Simulation summary

When Ca3AlSb3 in Pnma, no. 62 is calculated with r2SCAN+rVV10, the mean atoms-in-molecules (AIM) basin volume for Ca is 15.3 Å3, the mean atoms-in-molecules (AIM) basin volume for Al is 11.1 Å3 and the mean atoms-in-molecules (AIM) basin volume for Sb is 49.4 Å3.
When BaZnSn in P4/nmm, no. 129 is calculated with DFT-r2SCAN, the closest Zn–Sn contact distance is 2.87 Å and the closest Ba–Zn contact distance is 3.39 Å.
We ran DFT-r2SCAN on ZrTiSi2 in P21/m and found that its R at λ = 450 nm is 45 %, its R at λ = 550 nm is 47 %, its R at λ = 633 nm is 50 % and its R at λ = 650 nm is 51 %.
We ran r2SCAN+rVV10 on Hg3SnTe2Cl6 in C2/m, no. 12 and found that its closest Sn–Cl contact distance is 2.45 Å and its closest Hg–Te contact distance is 2.70 Å.